Simulation summary

crystal & symmetry & case & functional & remark & calculated band gap [eV] & observed \\
\hline
CaF2 & No. 225 & - & r²SCAN+D4 & - & 8.1 & band gap = 11.92 eV \\
SnS2 & No. 227 & - & HSE06+D3(BJ) & - & 2.0 & SnS2 (P-3m1): band gap = 2.1 eV (n-type) \\
Mg2V2O7 & No. 12 & - & HSE06 hybrid DFT & doubtful: the cells may differ in a second way, such as a distortion that only some of them made, so their differences needn't come from the stated change & 3.9 & - \\
BaAl2AuZn & No. 107 & - & HISS & - & 0.0 & - \\
LuScCu2O2Te2 & P4mm & - & MS2 & - & 0.7 & - \\
LuAg2In & No. 225 & - & r2SCAN meta-GGA & - & 0.0 & - \\
KMg4SbBi2 & No. 123 & uniaxial strain ∥ [001]: +0.8% & DFT (PBEsol) & - & 0.6 & - \\
Au3Al & No. 71 & - & HISS & - & 0.0 & - \\
B1 PbS & - & uniaxially strained by +1% along [110], zero transverse strain & HSE06 hybrid DFT & - & 0.9 & unstrained PbS (Fm-3m): band gap = 0.4 eV (298 K) \\
Hf2N2Se & No. 194 & - & HSE06 hybrid DFT & - & 1.5 & - \\
ZrMoP & P-62m & - & HSE06 hybrid DFT & - & 0.0 & - \\
BeZn5SSe5 & No. 6 & - & MGGAC & - & 3.0 & - \\